Computed values

When GaNiLa in #12 is calculated with HSE06 (remark: doubtful: it includes the strain energy of another functional's geometry), the E_form is -0.55 eV atom⁻¹. We ran PBEsol on HgCdZnMgSe₄ in #82 and found that its lowest zone-center optical phonon frequency (negative if imaginary) is 38.50 cm^-1. We ran PBEsol on LiNaTe in #131 and found that its static dielectric constant ε0 is 10.8. We ran DD-r2SCANH+SOC on BiZrLaO₆ in #149 and found that its calculated Eg (direct) is 4.631 eV.